## hexagonal diamond tin (space group P63/mmc), (0001) surface plane, H-passivated thin film, t = 7.7 Å
GGA-PBE results
surface formation energy with respect to the bulk and H2 molecules: 0.353 J m⁻²

## SiGe (space group Pmma), (100) surface, 5.9 Å film, hydrogen-capped
PET-OMAD-S (machine-learned potential) results
surface formation energy with respect to the bulk and H2 molecules: 0.218 J m⁻²

## Si3GeSn2 (space group Imm2), (100) surface plane, H-passivated thin film, t = 6.1 Å
GGA-PBEsol results
surface formation energy with respect to the bulk and H2 molecules: 0.190 J m⁻²

## Ge6Si (space group C2/m), (100) surface plane, H-passivated thin film, t = 16.3 Å
GGA-PBE results
surface formation energy with respect to the bulk and H2 molecules: 0.404 J m⁻²

## 2H-silicon, (10-10) surface plane, H-passivated thin film, t = 6.7 Å
PET-OMat-S (machine-learned potential) results
surface formation energy with respect to the bulk and H2 molecules: 0.079 J m⁻²

## hexagonal-diamond germanium (space group P63/mmc), (10-11) surface plane, H-passivated thin film, t = 7.7 Å
SevenNet-0 (machine-learned potential) results
surface formation energy with respect to the bulk and H2 molecules: 0.148 J m⁻²

## Ge5Si (space group I-4m2), (100) surface plane, H-passivated thin film, t = 8.1 Å
SevenNet-l3i5 (machine-learned potential) results
surface formation energy with respect to the bulk and H2 molecules: 0.399 J m⁻²

## SnGe2 (space group C2/m), (100) surface plane, H-passivated thin film, t = 12.6 Å
PET-MAD-S 1.6 (machine-learned potential) results
surface formation energy with respect to the bulk and H2 molecules: 0.524 J m⁻²